compound  space group  case  functional  remark  theoretical band gap [eV]  experiment
In<sub>5</sub>AlGa<sub>2</sub>PAs<sub>7</sub>  Pm  -  DFT-LDA  -  0.00  -
SrHfPb<sub>2</sub>O<sub>6</sub>  F-43m  on the lattice of CaHfPb2O6  DD-RSH-CAM  -  5.19  -
Rb<sub>2</sub>LiCrI<sub>6</sub>  P-3m1  -  HSE06 hybrid DFT  -  1.93  -
Rb<sub>2</sub>PbCl<sub>4</sub>  C2/m  -  M05-2X  -  6.75  -
YCo2NiGa4  R-3m  -1% uniaxial strain along [0001]  HSE06 hybrid DFT  -  0.00  -
YSc<sub>2</sub>Hf<sub>3</sub>N<sub>6</sub>  C2/m  +1% biaxial strain in the (010) plane  BEEF-vdW  -  0.00  -
CaAuGa<sub>6</sub>  P4/mmm  -3% biaxial strain in the (001) plane  DFT (PBEsol)  -  0.00  -
NbMoSe<sub>4</sub>  Pmmn  -  HSE06+D3(BJ)  -  0.00  -
Mg<sub>4</sub>SSe<sub>2</sub>Te  Ama2  -  N12  -  1.87  -
Ag<sub>2</sub>SnSe<sub>3</sub>  Cmc2<sub>1</sub>  -4.5% biaxial strain in the (001) plane  HSE06 hybrid DFT  doubtful: the k-points may have missed a band edge, or a crossing of bands  0.54  unstrained Ag2SnSe3 (phase not stated): band gap = 0.81 eV (293 K, photoelectric measurements)
Ta<sub>3</sub>VRh<sub>2</sub>  Fmm2  -  r²SCAN+rVV10  -  0.00  -
Co<sub>7</sub>Ag  Fm-3m  -  PBEsol+SOC  -  0.00  -
Sn<sub>3</sub>GeC<sub>10</sub>  R3m  -  DFT-LDA  -  0.00  -
rhombohedral barium lanthanum ruthenium oxide Ba2LaRuO6  R-3  +1.6% [1-100] uniaxial strain  r²SCAN0  doubtful: the cells may differ in a second way, such as a distortion that only some of them made, so their differences needn't come from the stated change  3.52  -
NaTaO3  Pm-3m  on the lattice of NaUO3  HSE06 hybrid DFT  -  3.01  unstrained NaTaO3 (perovskite, Pnma): band gap = 4.0 eV (powder, solid-state synthesis at 850 °C)
LiZn<sub>2</sub>AlSe<sub>4</sub>  I-4  -  HSE06 hybrid DFT  -  3.02  -